r²SCAN gives Sr2CoZnN (space group P4/mmm, tetragonal) a highest NQR line (N) of 0.991 MHz.